## Ta2Ti3Si4 (space group P21/c)
HSE06 hybrid DFT results
calculated bandgap energy: 0.0 eV

## monoclinic InMnAgTe₃ (space group Cm, No. 8), collinear up-up-down state
HSE06 hybrid DFT results
calculated bandgap energy: 1.3 eV

## C3H5ClN2O (space group P21/c)
rVV10 results
calculated bandgap energy: 4.2 eV

## Ag3LaGa2O6 (space group C2/m), +2% uniaxial strain along [100], other dimensions held
HSE06 hybrid DFT results
calculated bandgap energy: 2.2 eV

## trigonal MoTiPtS₆ (space group P3m1, No. 156), lattice parameters set to PtSnMoS₆ values
r²SCAN+rVV10 results
calculated bandgap energy: 0.0 eV

## monoclinic Ga₅MgPt₄ (space group Cm, No. 8), ε = +2% along [001], all other strain components zero
HSE06 hybrid DFT results
calculated bandgap energy: 0.0 eV

## monoclinic Al₅Rh₂Nb (space group Cm, No. 8)
HSE06 hybrid DFT results
calculated bandgap energy: 0.0 eV

## La2Fe2CoPtB4 (space group C222), +0.75% uniaxial strain along [001]
r2SCAN meta-GGA results
calculated bandgap energy: 0.0 eV